DFT results

| Formula | Symmetry | System | Method | Remark | Result |
|---|---|---|---|---|---|
| K<sub>5</sub>AgO<sub>2</sub>S | #123 | vacant Ag site (Va<sub>Ag</sub>), in the growth limit that most favours this defect | r²SCAN+rVV10 with HSE06 band edges | - | defect formation energy ΔH<sub>D</sub>,q (q = +2, E<sub>F</sub> = E<sub>V</sub>) 1.63 eV; defect formation energy ΔH<sub>D</sub>,q (q = +1, E<sub>F</sub> = E<sub>V</sub>) 1.17 eV; defect formation energy ΔH<sub>D</sub>,q (q = 0, E<sub>F</sub> = E<sub>V</sub>) 2.04 eV; defect formation energy ΔH<sub>D</sub>,q (q = -1, E<sub>F</sub> = E<sub>V</sub>) 3.62 eV |
| Mg2Cd2TeSe3 | C2 | F on Te's site, in the growth that favours it most | r²SCAN+rVV10 with HSE06 band edges | further charges may be stable | defect formation energy ΔH<sub>D</sub>,q (q = +1, E<sub>F</sub> = E<sub>V</sub>) -0.12 eV; defect formation energy ΔH<sub>D</sub>,q (q = -1, E<sub>F</sub> = E<sub>V</sub>) 3.43 eV |